Computed values

Crystal  Symmetry  Functional  Remark  ΔE_f [eV atom⁻¹]
Al1 Ga2 O6 Rb3  C2/m, monoclinic  PBEsol+D3(BJ)  doubtful: it includes the strain energy of another functional's geometry  -2.16